| crystal | symmetry | method | remark | result |
|---|---|---|---|---|
| In₄AlSb₅ | R3m, no. 160 | PET-OMat-S (machine-learned potential) | - | cell volume per atom 35.2 Å3/atom |
| IrPtO₄ | P-42₁m, no. 113 | PBE | - | cell volume per atom 11.1 Å3/atom |
| MgZnCd₂O₄ | Amm2, no. 38 | PBEsol+D3 | doubtful: it includes the strain energy of another functional's geometry | enthalpy of formation -1.55 eV/atom |
| Ti₂TaCo₉ | P4/mmm, no. 123 | PET-OMat-S (machine-learned potential) | - | enthalpy of formation -0.26 eV/atom |